With r2SCAN+rVV10, we obtain for a surface Si atom (bonded to Si and 2 Ge, and to N of the adsorbate; 0.6 Å below the adsorbate-free surface's top heavy atom) beside intact adsorbed aniline on bare Si0.5Ge0.5(100) slab with surface dimers buckled in a p(2 × 2) pattern (0.82 nm⁻² coverage) (remark: one random arrangement of the alloy) a Si–Si bond length of 2.34 angstrom, a distance from Si to its nearest bonded Ge neighbour of 2.40 angstrom, a maximum Si–Ge bond length of 2.51 angstrom and a Si–N bond length to the adsorbate of 1.98 angstrom.